Simulation summary

the Σ3 (111)[1-10] symmetric tilt grain boundary in L12 Al3Sc, pulled along its normal at 0 K with the lateral lattice held, 40-site bicrystal 5.8 Å across at its narrowest with boundaries 12 Å apart by RPBE (remark: not checked against measurements) => change of theoretical tensile strength versus perfect crystal, same pulling direction, smallest cell -10.0 %